{"formula": "ZnCdHg2S3Se", "sg": "Pm", "xc": "Hartree-Fock", "remark": "doubtful: it includes the strain energy of another functional's geometry", "energy of mixing from Cd2Hg2S3Se and Zn2Hg2S3Se in the Pm structure [meV/atom]": 2.558}